DFT results

Formula  Space group  Functional  Remark  Result
Nb2 P3 Ta1  Immm, orthorhombic  DFT-PBEsol  -  density of states within about 0.2 eV of the Fermi energy 0.639 states/eV per atom
ordered Rb0.5Li0.5F  C2/c, monoclinic  DFT-PBE  doubtful  harmonic average of the effective mass of holes over crystal directions 6.353 m0